DFT results

compound, system, method, remark, result
Ag diffusion along the Σ3 (111)[1-10] symmetric tilt grain boundary in fcc Cu, -, RPBE, the same calculation in r2SCAN missed its lab check, migration barrier of the pair of substitutional Ag and a vacancy on Cu sites (along [1-10]) 0.66 eV; migration barrier of the pair of substitutional Ag and a vacancy on Cu sites (along [11-2]) 0.66 eV
Ag diffusion along the coincidence interface of Cu(111) with C-terminated 3C-SiC(-1-1-1), "13:9 coincidence cell, rotation angle 13.9°, SiC strained by -1.4% and -1.4%", r2SCAN meta-GGA, this method missed its lab check; an idealized interface, migration barrier of the pair of substitutional Ag and a vacancy on Cu sites (along [-101]) 0.88 eV; migration barrier of the pair of substitutional Ag and a vacancy on Cu sites (along [1-21]) 0.88 eV